Simulation summary

compound	space group	theory	calculated band gap [eV]
K2Hg3Se4	C222, no. 21	hybrid DFT (HSE06)	1.0
MgBeTe2	I-42d, no. 122	hybrid DFT (HSE06)	2.9